Simulation summary

compound, symmetry, system, functional, result
β-gallium selenide, -, "+1.6% biaxial strain in the (0001) plane, other dimensions held", PBE+D3(BJ), E(ε) − E(0) 3.665 meV/atom; average of the two in-plane principal stresses (tension taken as positive) 1.689 GPa
ZnMg2O3, I4/mmm, +1.5% shear strain between [001] and [110], MACE-MPA-0 (machine-learned potential), E(ε) − E(0) 0.787 meV/atom; τ 1.708 GPa
Te2As2S, C2/m, "+2.4% biaxial strain in the (100) plane, other dimensions held", LDA, E(ε) − E(0) 10.03 meV/atom; average of the two in-plane principal stresses (tension taken as positive) 2.554 GPa
ordered PtS0.5Te0.5, -, "two-dimensional structure, -1% uniaxial strain along a shortest lattice vector", PET-OMat-S (machine-learned potential), E(ε) − E(0) 0.405 meV/atom; uniaxial stress (tension positive) -0.484 N/m